At the HSE06 on r²SCAN geometries level, an O atom (bonded to 1 In and 2 Ga; 2.44 Å from the defect) at interstitial H (charge +1; as a hydroxyl; nearest metals Ga at 2.4 Å, Ga at 2.6 Å, Ga at 2.9 Å, Ga at 2.9 Å and In at 3.1 Å) in amorphous In-Ga-O with In:Ga = 1:5 (remark: such values missed their lab check; a learned potential made the glass; includes a lasting rearrangement of the glass) shows a quadrupole coupling C_Q of ¹⁷O of 4.76 MHz.
According to LAK on r²SCAN geometries, an O atom (bonded to 1 Ga and 3 Zn; 2.68 Å from the defect) at an O vacancy (charge 0; the missing O was bonded to 1 Ga and 3 Zn; nearest metals Zn at 1.4 Å, Ga at 1.7 Å, Zn at 2.5 Å, Zn at 2.7 Å and Zn at 2.8 Å) in amorphous Ga-Zn oxide (Ga:Zn = 1:2) (remark: such values missed their lab check; a learned potential made the glass) has a quadrupole coupling C_Q of ¹⁷O of -1.22 MHz.
According to r²SCAN with semicore states, an O atom (bonded to 2 Ga and 1 Zn at 1.87 to 2.04 Å) in amorphous indium gallium zinc oxide with an atomic ratio of In:Ga:Zn = 1:4:1 (defect-free, quenched sample 5) (remark: such values missed their lab check; a learned potential made the glass) has a quadrupole coupling C_Q of ¹⁷O of -3.41 MHz.
At the DFT-r2SCAN level, an O atom (bonded to 2 Ga and 1 Zn; to 1 In, 2 Ga and 1 Zn without the defect; 1.48 Å from the defect) at an O vacancy (charge +2; the missing O was bonded to 1 In, 1 Ga and 2 Zn; nearest metals Zn at 1.5 Å, Ga at 2.3 Å, In at 2.4 Å, Ga at 3.2 Å and Zn at 3.3 Å) in low-density a-InGaZnO4 model with ρ = 5.53 g·cm⁻³ (remark: such values missed their lab check; a learned potential made the glass) shows a quadrupole coupling C_Q of ¹⁷O of 4.70 MHz and a field-gradient asymmetry η of 0.50.
At the HSE06 on r²SCAN geometries level, an O atom (bonded to 1 In and 2 Ga; 2.69 Å from the defect) at an O vacancy with one H 3.0 Å away (charge -1; as H on metal; the missing O was bonded to 2 Ga and 1 Zn; the metals nearest to the vacant site are Zn at 1.8 Å, In at 2.0 Å, In at 2.5 Å, Ga at 3.3 Å and Ga at 3.5 Å) in amorphous indium gallium zinc oxide with an atomic ratio of In:Ga:Zn = 2:3:1 (remark: such values missed their lab check; a learned potential made the glass; metals trap two of the electrons, and in HSE06 such forms are almost never as stable as charge +1; includes a lasting rearrangement of the glass) shows a quadrupole coupling C_Q of ¹⁷O of 5.55 MHz.
At the r²SCAN with semicore states level, an O atom (bonded to 3 In and 1 Zn at 1.92 to 2.47 Å) in amorphous In-Zn-O with In:Zn = 2:1 (defect-free, quenched sample 5) (remark: such values missed their lab check; a learned potential made the glass) shows a quadrupole coupling C_Q of ¹⁷O of 1.15 MHz.
According to LAK on r²SCAN geometries, an O atom (bonded to 2 In and 1 Ga at 1.87 to 2.10 Å) (the higher in coupling of 2 such) in amorphous In-Ga oxide (In:Ga = 2:1) (defect-free, quenched sample 6) (remark: such values missed their lab check; a learned potential made the glass) has a quadrupole coupling C_Q of ¹⁷O of 4.22 MHz.
At the HSE06 on r²SCAN geometries level, an O atom (bonded to 4 In; 3.64 Å from the defect) at an O vacancy holding two H (charge 0; as two H on metals; the missing O was bonded to 2 Ga; nearest metals Ga at 1.7 Å, Ga at 1.9 Å, Ga at 2.6 Å, In at 3.4 Å and In at 3.5 Å) in amorphous In-Ga-O with In:Ga = 1:2 (remark: such values missed their lab check; a learned potential made the glass; includes a lasting rearrangement of the glass) shows a quadrupole coupling C_Q of ¹⁷O of -3.07 MHz.
According to DFT-r2SCAN, an O atom (bonded to 3 Ga; 2.84 Å from the defect) at an O vacancy (charge +2; the missing O was bonded to 1 In and 2 Ga; nearest metals Ga at 2.1 Å, In at 2.3 Å, Ga at 2.4 Å, Ga at 3.0 Å and In at 3.5 Å) in amorphous In-Ga oxide (In:Ga = 1:1) (remark: such values missed their lab check; a learned potential made the glass) has a quadrupole coupling C_Q of ¹⁷O of 5.01 MHz and a field-gradient asymmetry η of 0.45.